formula  case  theory  remark  magnitude of the difference between its faces' vacuum levels [eV]
freestanding (101)-oriented tetragonal Hf0.5Zr0.5O2 (P42/nmc) thin film with a thickness of 2 cation layers  indexed on a 3.6 × 3.6 × 5.2 Å cell, Hf and Zr in alternate planes, with 4 × (O replaced by 2 F) on each face per 45 Å² cell  r²SCAN+rVV10  not checked against measurements; the film left that phase as it relaxed, and what it became depends on the search  0.05